{"formula": "Ca₂HfO₄", "sg": "#55", "case": "Nb atom occupying a Hf lattice site, defect formation energy minimized over growth conditions", "xc": "r2SCAN with HSE06 band edges", "formation energy with Fermi level at valence band top (charge +1) [eV]": -3.43, "formation energy with Fermi level at valence band top (charge 0) [eV]": 0.51, "formation energy with Fermi level at valence band top (charge -1) [eV]": 5.44}
{"formula": "Fe₂Co₂NiIrAl₂", "sg": "#115", "xc": "r2SCAN + spin-orbit coupling", "orbital moments (spins along c, Fe) [μB]": 0.065, "orbital moments (spins along c, Ir) [μB]": 0.060, "orbital moments (spins along c, Al) [μB]": -0.003, "orbital moments (spins along [110], Fe) [μB]": 0.061, "orbital moments (spins along [110], Ni) [μB]": 0.039}
{"formula": "1L Bi₂Te₃ on an Al(110) electrode", "xc": "r2SCAN+rVV10", "change of vacuum level on adding the sheet [eV]": 0.222}
{"formula": "VSeBr", "sg": "#12", "xc": "r2SCAN + spin-orbit coupling", "magnetic anisotropy constant [MJ/m³]": 0.10, "magnetic anisotropy energy [meV per magnetic atom]": 0.045}
{"formula": "Ti₃IrPd₂", "sg": "#123", "xc": "r2SCAN", "field gradient Vzz (Ir) [×10²¹ V/m²]": 7.23, "field gradient's asymmetry (Ir)": 0.00, "quadrupole coupling size (Ir) [MHz]": 143, "highest NQR line (Ir) [MHz]": 71.3, "field gradient Vzz (Pd) [×10²¹ V/m²]": 0.19}
{"formula": "IrAuZn", "sg": "#129", "case": "197Au Mössbauer parameters", "xc": "r2SCAN", "quadrupole splitting (Au) [mm/s]": 1.23, "field gradient Vzz (Au) [×10²¹ V/m²]": 11.6, "field gradient's asymmetry (Au)": 0.00}
{"formula": "Sc₂(CN₂)₃", "sg": "#167", "case": "Al atom occupying a Sc lattice site, μi fixed by the host's decomposition phases", "xc": "r2SCAN with HSE06 band edges", "formation energy with Fermi level at valence band top (charge +1) [eV]": 0.43, "formation energy with Fermi level at valence band top (charge 0) [eV]": 1.07}
{"formula": "Er₃Si₅/InAlAs₂(001) contact", "xc": "r2SCAN with HSE06 band edges", "remark": "this method failed a lab check: a barrier's change between two contacts on one III–V crystal; this method failed a lab check: a barrier's change between two nitrides or other such compounds on Si or Ge; 4f levels left out", "electron barrier [eV]": 0.53, "hole barrier [eV]": 0.83}
{"formula": "Ba2HfO4", "sg": "I4/mmm", "case": "Al on Hf's site, in the growth that favours it most", "xc": "r2SCAN with HSE06 band edges", "remark": "further charges may be stable", "formation energy with Fermi level in mid gap [eV]": 0.03}
{"formula": "Ti₂Ni₂Pt", "sg": "#127", "xc": "r2SCAN", "field gradient Vzz (Pt) [×10²¹ V/m²]": 17.3, "field gradient's asymmetry (Pt)": 0.00}
{"formula": "Hf₆MnCo₅", "sg": "#65", "xc": "r2SCAN + spin-orbit coupling", "orbital moments (spins along a, Mn) [μB]": 0.002}
{"formula": "FePd₂Pt₈", "sg": "#12", "xc": "r2SCAN + spin-orbit coupling", "orbital moments (spins along [0.16 0 1], Fe) [μB]": 0.072, "orbital moments (spins along [4 0 −1], Fe) [μB]": 0.068}
{"formula": "Au₃Sb", "sg": "#221", "xc": "r2SCAN", "field gradient Vzz (Au) [×10²¹ V/m²]": -5.90, "field gradient's asymmetry (Au)": 0.00, "quadrupole coupling size (Au) [MHz]": 78.0, "highest NQR line (Au) [MHz]": 39.0}
{"formula": "Mg₂IrGe", "sg": "#194", "xc": "r2SCAN", "daylight through a 10 nm film [%]": 30}
{"formula": "Cu₂CdGeSe₂S₂", "sg": "#42", "xc": "HSE06 + spin-orbit coupling", "undoped carriers of each sign (600 K) [per cm³]": 2e+14, "undoped carriers of each sign (900 K) [per cm³]": 2.1e+16}
{"formula": "IrF₄", "sg": "#14", "xc": "r2SCAN+rVV10 shifted to the HSE06 gap", "direct absorption at 589 nm [per μm]": 33}
{"formula": "YMg₂Au", "sg": "#63", "xc": "r2SCAN", "field gradient Vzz (Au) [×10²¹ V/m²]": 6.83, "field gradient's asymmetry (Au)": 0.33, "quadrupole coupling size (Au) [MHz]": 90.3, "highest NQR line (Au) [MHz]": 45.9}
{"formula": "Ba4RhPd", "sg": "C2/c", "xc": "r2SCAN+rVV10", "plasma frequency [eV]": 1.82, "rms Fermi velocity [×10⁵ m/s]": 3.29, "resistivity times mean free path [×10⁻¹⁶ Ω m²]": 51.9, "lowest plasma frequency [eV]": 1.68, "highest plasma frequency [eV]": 1.99, "resistivity times mean free path along best axis [×10⁻¹⁶ Ω m²]": 44.0}
{"formula": "Na₂(NH₃)₂B₁₂H₁₂", "sg": "#164", "case": "hole-type charge carriers", "xc": "HSE06 + spin-orbit coupling", "remark": "The holes are so heavy that they may hop rather than move in bands, which the calculation assumes", "highest power factor over relaxation time (300 K) [×10¹⁰ W/(m K² s)]": 14, "highest power factor over relaxation time (600 K) [×10¹⁰ W/(m K² s)]": 14, "highest power factor over relaxation time (900 K) [×10¹⁰ W/(m K² s)]": 14}
{"formula": "KNaLaNbO5", "sg": "P4/nmm", "case": "K on Na's site, in the growth that favours it most", "xc": "r2SCAN with HSE06 band edges", "remark": "further charges may be stable", "formation energy with Fermi level at valence band top (charge 0) [eV]": 0.46}
{"formula": "In(101)/lithium niobate-structured LiTaO₃(112̄0) stack", "xc": "r2SCAN+rVV10 with HSE06 band edges", "electron barrier [eV]": 1.00}
{"formula": "BaSrPtAg", "sg": "Amm2", "xc": "r2SCAN", "field gradient Vzz (Pt) [×10²¹ V/m²]": -13.3, "field gradient's asymmetry (Pt)": 0.24}
{"formula": "Ag4Au4Bi", "sg": "I4/mmm", "xc": "r2SCAN", "field gradient Vzz (Au) [×10²¹ V/m²]": -2.63, "field gradient's asymmetry (Au)": 0.14, "quadrupole coupling size (Au) [MHz]": 34.8, "highest NQR line (Au) [MHz]": 17.5}
{"formula": "F-43m AgI(100) on I-42d ZnSnSb2(100), fit 3", "xc": "HSE06", "remark": "not checked against measurements", "valence offset (film less substrate) [eV]": -0.66, "conduction offset (film less substrate) [eV]": 1.25}